Compound  Symmetry  Functional  Vibrational contribution to the free energy at 50 K [meV per atom]  Vibrational contribution to the free energy at 100 K [meV per atom]  Vibrational contribution to the free energy at 200 K [meV per atom]  Vibrational contribution to the free energy at 298 K [meV per atom]  Vibrational contribution to the free energy at 600 K [meV per atom]  Vibrational contribution to the free energy at 1000 K [meV per atom]
W2SeS3  P-6m2  r2SCAN+rVV10  48  46  34  13  -90  -286
BaSn2O3  C2, #5  r²SCAN  45  40  22  -5  -129  -351
InCr2F6  C2, #5  r2SCAN+U  47  43  26  1  -116  -330
Ti3B2  P4/mbm, #127  r²SCAN  64  64  57  42  -39  -202
Sc2S3-type Lu2Se3  -  r2SCAN+rVV10  23  18  -6  -42  -195  -458
AlAsO3  R-3, #148  r2SCAN+rVV10  81  80  75  63  -6  -151
Na2RuO3  C2/c  r²SCAN  62  61  53  38  -47  -216
Bi3SbTe6  R-3m, #166  r2SCAN+rVV10  13  4  -31  -78  -265  -575
Ga2GeO4F2  Pnma, #62  r²SCAN  72  71  64  49  -30  -189
BaSrPdF6  Aea2, #41  r²SCAN  41  38  21  -4  -125  -343
CsCdAuS2  Cmme, #67  r2SCAN+rVV10  23  15  -14  -55  -222  -504
Cu2CdSiSeS3  Cm, #8  r²SCAN  38  34  16  -12  -140  -368
SrCdAsH  P63mc  r²SCAN  55  50  31  2  -123  -345
C20H20CoN2O8  P-1, #2  r2SCAN+rVV10  206  205  200  192  148  53
MgFeP4O12  C2/c, #15  r2SCAN+U  98  97  90  78  8  -134
Ba6Te3SeS2  C2/m  r2SCAN+rVV10  17  10  -20  -62  -235  -524
ordered CuBSe0.5S1.5  C2, #5  r²SCAN  59  57  46  27  -68  -251
STAS (Sr3Al3TaSi2O14)  -  r²SCAN  80  79  70  55  -24  -182
VBe12  I4/mmm, #139  r²SCAN  95  94  92  84  31  -91
Y3In3TiS8  R-3m, #166  r2SCAN+rVV10  30  25  4  -28  -168  -414
C8H8Br2  P21/c, #14  r2SCAN+rVV10  205  203  196  185  132  23
MgTiIrGa  F-43m, #216  r²SCAN  35  31  13  -16  -146  -377
Ca3AlP3  Pnma, #62  r²SCAN  41  39  25  2  -110  -318
Ag6TaF12  R-3  r²SCAN  34  28  4  -30  -175  -426